First-principles data

HSE06 predicts that monoclinic Pb3(PO4)2 [C2/c, no. 15] has a calculated E_gap of 4.83 eV.

HSE06 predicts that Cs2VI2Cl4 [Immm] has a calculated E_gap of 1.34 eV.

HSE06 predicts that trigonal CsBiGeCl6 [P312, no. 149] has a calculated E_gap of 4.02 eV.

r²SCAN+rVV10 predicts that trigonal CsTlThBr6 [P-31c, no. 163] has a calculated E_gap of 3.85 eV.

r2SCAN gives Ca3U2PuN6 [C2/m] a calculated E_gap of 0.00 eV.

HSE06 gives SrCaGa4O8 [Imm2] a calculated E_gap of 4.37 eV.

r2SCAN predicts that orthorhombic LaSnH [Cmcm, no. 63] has a calculated E_gap of 0.00 eV.

r²SCAN+rVV10 gives monoclinic K2Ag2ThS4 [C2/m, no. 12] a calculated E_gap of 1.84 eV.

HSE06 predicts that cubic Ba2ScAsO6 [Fm-3m, no. 225] has a calculated E_gap of 4.64 eV.

HSE06 gives Cs2Li3GaS4 [Ibam] a calculated E_gap of 4.34 eV.

HSE06 gives YScAg2Sn2 [P3m1] a calculated E_gap of 0.00 eV.

r²SCAN+rVV10 gives Ba2P2Se6 [R-3] a calculated E_gap of 1.57 eV.